vdW-DF-C09 gives Ba3AsPO2Se6 [P3m1] a volume of 27.6 Å³ per atom.